DFT results

formula	case	theory	remark	result
the aqueous equilibrium [SbF3(H2O)2] + F⁻ ⇌ [SbF4(H2O)]⁻ + H2O	-	ωB97M-V/SMD//B3LYP-D4 with no outer waters	this method missed its lab check; the method's mean absolute error on like measurements is 8.1 log units	lg K for complex formation at 25 °C 13.3; Δ_rG⦵(25 °C) -76.1 kJ/mol
the aqueous equilibrium [In(H2O)6]³⁺ + H2P2O7²⁻ ⇌ [In(H2P2O7)(H2O)5]⁺ + H2O	ligand, in any protonation state: pyrophosphate	ωB97M-V/SMD//B3LYP-D4 with 12 explicit outer waters	this method missed its lab check; the method's mean absolute error on like measurements is 1.8 log units	lg K for complex formation at 25 °C 5.3; Δ_rG⦵(25 °C) -30.2 kJ/mol
conversion of aqueous [Al(C2H3O2)2(H2O)4]⁺ and C2H3O2⁻ into dissolved [Al(C2H3O2)3(H2O)3] plus H2O	ligand, in any protonation state: acetate	PBE0-D3(BJ)/SMD//B3LYP-D4 with 12 explicit outer waters	the same calculation in ωB97M-V/SMD missed its lab check; the method's mean absolute error on like measurements is 2.2 log units	lg K for complex formation at 25 °C 1.1
[In(H2O)6]³⁺(aq) + C5H10NO2S⁻(aq) ⇌ [In(C5H10NO2S)(H2O)4]²⁺(aq) + 2 H2O	ligand, in any protonation state: L-methioninate	ωB97M-V/C-PCM//B3LYP-D4 with no outer waters	the same calculation in ωB97M-V/SMD missed its lab check	lg K for complex formation at 25 °C 29.4
ligand exchange [Sr(H2O)9]²⁺ + C2H6O7P2²⁻ ⇄ [Sr(C2H6O7P2)(H2O)5]⁰ + 4 H2O in aqueous medium	ligand, in any protonation state: 1-hydroxyethane-1,1-diphosphonate	PBE0-D3(BJ)/SMD//B3LYP-D4 with 12 explicit outer waters	the same calculation in ωB97M-V/SMD missed its lab check; the method's mean absolute error on like measurements is 2.2 log units	lg K for complex formation at 25 °C 5.7
[Ga(H2O)6]³⁺(aq) + CH3O3S⁻(aq) ⇌ [Ga(CH3O3S)(H2O)5]²⁺(aq) + H2O	ligand, in any protonation state: methanesulfonate	PBE0-D3(BJ)/SMD//B3LYP-D4 with 12 explicit outer waters	the same calculation in ωB97M-V/SMD missed its lab check; the method's mean absolute error on like measurements is 2.2 log units	lg K for complex formation at 25 °C 1.0
aqueous equilibrium [Cu(C3H2O4)(H2O)2]⁻ + C3H2O4²⁻ ⇌ [Cu(C3H2O4)2(H2O)]³⁻ + H2O	ligand, in any protonation state: malonate	ωB97M-V/SMD//B3LYP-D4 with no outer waters	this method missed its lab check; the method's mean absolute error on like measurements is 8.1 log units	lg K for complex formation at 25 °C 3.2; Δ_rG⦵(25 °C) -18.1 kJ/mol
formation of [Ru(C2H7NO)(H2O)4]³⁺ from [Ru(H2O)6]³⁺ and C2H7NO in aqueous solution with release of 2 H2O	ligand, in any protonation state: ethanolamine	PBE0-D3(BJ)/SMD//B3LYP-D4 with 12 explicit outer waters	the same calculation in ωB97M-V/SMD missed its lab check; the method's mean absolute error on like measurements is 2.2 log units	lg K for complex formation at 25 °C 12.1
formation of [Au(C2H8N2)(H2O)2]³⁺ from [Au(H2O)4]³⁺ and C2H8N2 in aqueous solution with release of 2 H2O	ligand, in any protonation state: ethylenediamine	ωB97M-V/SMD//B3LYP-D4 with 12 explicit outer waters plus a DLPNO-CCSD(T) correction found without them	the same calculation in ωB97M-V/SMD missed its lab check; the method's mean absolute error on like measurements is 2.3 log units; a structure keeps a stray imaginary mode	lg K for complex formation at 25 °C 36.0
the aqueous equilibrium [Ga(H2O)6]³⁺ + C6H5O3⁻ ⇌ [Ga(C6H5O3)(H2O)4]²⁺ + 2 H2O	ligand, in any protonation state: maltolate	PBE0-D3(BJ)/SMD//B3LYP-D4 with no outer waters	the same calculation in ωB97M-V/SMD missed its lab check; the method's mean absolute error on like measurements is 8.8 log units	lg K for complex formation at 25 °C 26.5
the aqueous equilibrium [Mn(H2O)6]²⁺ + NH3 ⇌ [Mn(NH3)(H2O)6]²⁺	-	ωB97M-V/C-PCM//B3LYP-D4 with no outer waters	the same calculation in ωB97M-V/SMD missed its lab check	lg K for complex formation at 25 °C 1.4
conversion of aqueous [Cu(H2O)6]²⁺ to [Cu(C3H4N2)(OH)(H2O)3]⁺ with uptake of one C3H3N2⁻ and loss of 2 H2O	ligand, in any protonation state: pyrazole	r2SCAN-D4/SMD//B3LYP-D4 with no outer waters	the same calculation in ωB97M-V/SMD missed its lab check; the method's mean absolute error on like measurements is 8.8 log units	lg K for complex formation at 25 °C 20.8
binding of the NO2⁻ anion to [Cu(H2O)6]²⁺ yielding [Cu(NO2)(H2O)5]⁺ + H2O in water	ligand, in any protonation state: nitrite	PBE0-D3(BJ)/SMD//B3LYP-D4 with no outer waters	the same calculation in ωB97M-V/SMD missed its lab check; the method's mean absolute error on like measurements is 8.8 log units	lg K for complex formation at 25 °C 7.6
[Cr(H2O)6]³⁺(aq) + H3SiO4⁻(aq) ⇌ [Cr(H3SiO4)(H2O)5]²⁺(aq) + H2O	ligand, in any protonation state: silicate	PBE0-D3(BJ)/SMD//B3LYP-D4 with no outer waters	the same calculation in ωB97M-V/SMD missed its lab check; the method's mean absolute error on like measurements is 8.8 log units	lg K for complex formation at 25 °C 21.3
binding of the CH3O3S⁻ anion to [Ni(H2O)6]²⁺ yielding [Ni(CH3O3S)(H2O)5]⁺ + H2O in water	ligand, in any protonation state: methanesulfonate	r2SCAN-D4/SMD//B3LYP-D4 with 12 explicit outer waters	the same calculation in ωB97M-V/SMD missed its lab check; the method's mean absolute error on like measurements is 1.9 log units	lg K for complex formation at 25 °C 3.3
[Ga(H2O)6]³⁺(aq) + CH3S⁻(aq) ⇌ [Ga(CH3S)(H2O)5]²⁺(aq) + H2O	ligand, in any protonation state: methanethiolate	ωB97M-V/SMD//B3LYP-D4 with 12 explicit outer waters	this method missed its lab check; the method's mean absolute error on like measurements is 1.8 log units; a structure keeps a stray imaginary mode	lg K for complex formation at 25 °C 7.0; Δ_rG⦵(25 °C) -39.8 kJ/mol
conversion of aqueous [Cd(H2O)7]²⁺ to [Cd(C6H4N3)(H2O)5]⁺ with uptake of one C6H4N3⁻ and loss of 2 H2O	ligand, in any protonation state: benzotriazole	PBE0-D3(BJ)/SMD//B3LYP-D4 with 12 explicit outer waters	the same calculation in ωB97M-V/SMD missed its lab check; the method's mean absolute error on like measurements is 2.2 log units	lg K for complex formation at 25 °C 5.3
the aqueous equilibrium [InF4(H2O)2]⁻ + F⁻ ⇌ [InF5(H2O)]²⁻ + H2O	-	ωB97M-V/SMD//B3LYP-D4 with no outer waters	this method missed its lab check; the method's mean absolute error on like measurements is 8.1 log units	lg K for complex formation at 25 °C 10.6; Δ_rG⦵(25 °C) -60.6 kJ/mol
the aqueous equilibrium [Fe(H2O)6]³⁺ + CHN4⁻ ⇌ [Fe(CH2N4)(OH)(H2O)4]²⁺ + H2O	ligand, in any protonation state: tetrazolate	LC-ωPBE-D3(BJ)/SMD//B3LYP-D4 with no outer waters	the same calculation in ωB97M-V/SMD missed its lab check; the method's mean absolute error on like measurements is 8.8 log units	lg K for complex formation at 25 °C 15.7
conversion of aqueous [Ni(H2PO4)(H2O)5]⁺ and H2PO4⁻ into dissolved [Ni(H2PO4)2(H2O)4] plus H2O	ligand, in any protonation state: phosphate	ωB97M-V/C-PCM//B3LYP-D4 with no outer waters	the same calculation in ωB97M-V/SMD missed its lab check	lg K for complex formation at 25 °C 9.2
ligand-exchange equilibrium [La(H2O)9]³⁺ + HPO4²⁻ ⇄ [La(HPO4)(H2O)8]⁺ + H2O in aqueous medium	ligand, in any protonation state: phosphate	PBE0-D3(BJ)/SMD//B3LYP-D4 with no outer waters	the same calculation in ωB97M-V/SMD missed its lab check; the method's mean absolute error on like measurements is 8.8 log units	lg K for complex formation at 25 °C 12.2
formation of dissolved [Cu(H2P2O7)(H2O)5] from [Cu(H2O)6]²⁺ and H2P2O7²⁻ in water with release of H2O	ligand, in any protonation state: pyrophosphate	ωB97M-V/C-PCM//B3LYP-D4 with no outer waters	the same calculation in ωB97M-V/SMD missed its lab check	lg K for complex formation at 25 °C 18.5
the aqueous equilibrium [Pt(H2O)4]²⁺ + C2H2N3⁻ ⇌ [Pt(C2H3N3)(OH)(H2O)2]⁺ + H2O	ligand, in any protonation state: 1,2,4-triazole	PBE0-D3(BJ)/SMD//B3LYP-D4 with no outer waters	the same calculation in ωB97M-V/SMD missed its lab check; the method's mean absolute error on like measurements is 8.8 log units	lg K for complex formation at 25 °C 29.8
the aqueous equilibrium [Cu(H2PO4)(H2O)5]⁺ + H2PO4⁻ ⇌ [Cu(H2PO4)2(H2O)4] + H2O	ligand, in any protonation state: phosphate	PBE0-D3(BJ)/SMD//B3LYP-D4 with no outer waters	the same calculation in ωB97M-V/SMD missed its lab check; the method's mean absolute error on like measurements is 8.8 log units	lg K for complex formation at 25 °C 8.4
[Mo(H2O)6]³⁺(aq) + NO3⁻(aq) ⇌ [Mo(NO3)(H2O)5]²⁺(aq) + H2O	ligand, in any protonation state: nitrate	LC-ωPBE-D3(BJ)/SMD//B3LYP-D4 with no outer waters	the same calculation in ωB97M-V/SMD missed its lab check; the method's mean absolute error on like measurements is 8.8 log units	lg K for complex formation at 25 °C 3.3
reaction [TiF3(H2O)3]⁺ + F⁻ ⇌ [TiF4(H2O)2] + H2O in aqueous solution	-	PBE0-D3(BJ)/SMD//B3LYP-D4 with no outer waters	the same calculation in ωB97M-V/SMD missed its lab check; the method's mean absolute error on like measurements is 8.8 log units	lg K for complex formation at 25 °C 26.1
[Ga(H2O)6]³⁺(aq) + C2H3O2⁻(aq) ⇌ [Ga(C2H3O2)(H2O)5]²⁺(aq) + H2O	ligand, in any protonation state: acetate	PBE0-D3(BJ)/SMD//B3LYP-D4 with no outer waters	the same calculation in ωB97M-V/SMD missed its lab check; the method's mean absolute error on like measurements is 8.8 log units	lg K for complex formation at 25 °C 14.9
aqueous complexation reaction [Co(H2O)6]2+ + C3H4N2 = [Co(C3H4N2)(H2O)5]2+ + H2O	ligand, in any protonation state: imidazole	ωB97M-V/SMD//B3LYP-D4 with 12 explicit outer waters	this method missed its lab check; the method's mean absolute error on like measurements is 1.8 log units	lg K for complex formation at 25 °C 4.2; Δ_rG⦵(25 °C) -23.9 kJ/mol
ligand-exchange equilibrium [Co(H2O)6]³⁺ + SO4²⁻ ⇄ [Co(SO4)(H2O)5]⁺ + H2O in aqueous medium	ligand, in any protonation state: sulfate	r2SCAN-D4/SMD//B3LYP-D4 with no outer waters	the same calculation in ωB97M-V/SMD missed its lab check; the method's mean absolute error on like measurements is 8.8 log units	lg K for complex formation at 25 °C 23.0
the aqueous equilibrium [Cu(H2O)4]⁺ + C2H2N3⁻ ⇌ [Cu(C2H2N3)(H2O)2] + 2 H2O	ligand, in any protonation state: 1,2,3-triazole	PBE0-D3(BJ)/SMD//B3LYP-D4 with 12 explicit outer waters	the same calculation in ωB97M-V/SMD missed its lab check; the method's mean absolute error on like measurements is 2.2 log units	lg K for complex formation at 25 °C 9.9
the aqueous equilibrium [Ga(H2O)6]³⁺ + C6H4NO2⁻ ⇌ [Ga(C6H4NO2)(H2O)4]²⁺ + 2 H2O	ligand, in any protonation state: picolinate	ωB97M-V/SMD//B3LYP-D4 with 12 explicit outer waters	this method missed its lab check; the method's mean absolute error on like measurements is 1.8 log units	lg K for complex formation at 25 °C 6.6; Δ_rG⦵(25 °C) -37.6 kJ/mol
aqueous equilibrium [Ga(H2O)6]³⁺ + P2O7⁴⁻ ⇌ [Ga(HP2O7)(OH)(H2O)3]⁻ + 2 H2O	ligand, in any protonation state: pyrophosphate	r2SCAN-D4/SMD//B3LYP-D4 with no outer waters	the same calculation in ωB97M-V/SMD missed its lab check; the method's mean absolute error on like measurements is 8.8 log units	lg K for complex formation at 25 °C 49.1